Simulation summary

1. CH3O adsorbed on Ir(111) precovered with 1.9 (EtCp) per nm², 1.61 nm² cell: rev-vdW-DF2 smallest bond length between O of the adsorbate and Ir of the surface 2.02 angstrom, longest intra-adsorbate C-H bond length 1.12 angstrom, C-O bond length of the adsorbed species 1.40 angstrom